Computed values

* rhombohedral PtN₂O₂ (No. 166), (0001) biaxial strain, ε = +4.5%: DFT (LDA) (remark: doubtful: it relaxed to a cell whose proportions differ from the given one's by over 8%) volume per atom 12.8 A^3/atom
* tetragonal La₃AuGa₂ (No. 123), (001) biaxial strain, ε = -2.25%: hybrid DFT (HSE06) density of states N(E) averaged over approximately EF ± 0.2 eV 0.670 states/eV per atom, elastic strain energy 3.054 meV/atom, mean in-plane normal stress in the tension-positive convention -0.842 GPa